First-principles data

Al substituting for Mg in SrMg2Sb2 (space group P-3m1) (1 in 12) was studied in r²SCAN0, where its calculated widest gap near the Fermi level equals 1.504 eV, its calculated gap between filled and empty levels equals 0.351 eV, its net spin moment of the cell equals 0.999 μB and its largest spin moment on one atom equals 0.082 μB. Within DFT (PBEsol), an oxygen-for-fluorine substitution (4-fold site) in orthorhombic MgCdF4 (space group Cmmm) (biaxial ε_∥ = +1.5% on (010) ≡ {110}_tet, 12.5% O) is found to have a net spin moment of the cell of 1 μB and a largest spin moment on one atom of 0.818 μB. A tungsten-for-tantalum substitution in orthorhombic Ta2NbGe6 (space group C222) (1-in-8 replacement) was studied in DFT (LDA) (remark: doubtful: it includes the strain energy of another functional's geometry), where its substitution energy equals 1.05 eV. Within PET-MAD-S 1.6 (machine-learned potential), monoclinic Mo3ReS5Te2Se (space group Pm) (remark: doubtful: it includes the strain energy of another functional's geometry) is found to have an energy of mixing from Mo3ReS5Se3 and Mo3ReS5Te3 in the Pm structure of -3.657 meV/atom.